Formula  System  Method  Remark  Stiffness matrix element C11 [GPa]  Stiffness matrix element C22 [GPa]  Stiffness matrix element C33 [GPa]  Stiffness matrix element C23 [GPa]  Stiffness matrix element C13 [GPa]  Stiffness matrix element C12 [GPa]
polar orthorhombic (Pca21) ZrO2 with Er on 6.25% of the cation sites and compensating vacancies on 1.56% of the O sites  stress-free, one quasi-random Zr30Er2O63 cell, single domain, axis 1 the long one and 3 along the polarization as counted from fluorite  GGA-PBEsol  not checked against measurements  348  363  359  125  114  144